| formula | symmetry | theory | result |
|---|---|---|---|
| Cr2Pt5Al | Pbam | DFT-r2SCAN | first-neighbor distance r(Pt–Al) 2.59 angstrom; first-neighbor distance r(Cr–Pt) 2.67 angstrom |
| Li3Ni2PtO6 | C2/m, No. 12 | r²SCAN+U | first-neighbor distance r(Pt–O) 2.00 angstrom; first-neighbor distance r(Ni–O) 2.05 angstrom; first-neighbor distance r(Li–O) 2.12 angstrom |
| MnAl2Sb2(PO4)6 | R-3 | r²SCAN+U | first-neighbor distance r(P–O) 1.49 angstrom; first-neighbor distance r(Al–O) 1.83 angstrom; first-neighbor distance r(Sb–O) 1.95 angstrom; first-neighbor distance r(Mn–O) 2.30 angstrom |
| Rb3Ac2ScTe6 | C2/m, No. 12 | r²SCAN+rVV10 | first-neighbor distance r(Sc–Te) 3.02 angstrom; first-neighbor distance r(Ac–Te) 3.32 angstrom; first-neighbor distance r(Rb–Te) 3.58 angstrom |